{"formula": "Sn2InZn", "sg": "P4/mmm", "xc": "DFT (r2SCAN)", "enthalpy of formation [eV atom⁻¹]": 0.18}
{"formula": "RaH2", "sg": "P6_3/mmc", "xc": "DFT (r2SCAN)", "electron effective mass in the ab plane [m_0]": 0.43, "electron effective mass along the c axis [m_0]": 0.27}
{"formula": "AgBaSb", "sg": "R3m", "xc": "r2SCAN+rVV10", "convex hull distance ΔE_hull [meV atom⁻¹]": 105, "E_coh per atom [eV atom⁻¹]": 3.55, "theoretical density [g cm⁻³]": 6.29, "formation energy per atom including spin-orbit coupling [eV atom⁻¹]": -0.821}
{"formula": "SnScTlS3", "sg": "Cmcm", "xc": "r2SCAN + spin-orbit coupling", "spin-splitting energy ΔE (VB) [meV]": 0.00, "valence-band spin-splitting coefficient α [eV Å]": 0.00, "conduction-band spin splitting [meV]": 0.00, "conduction band spin splitting parameter α_c [eV Å]": 0.00}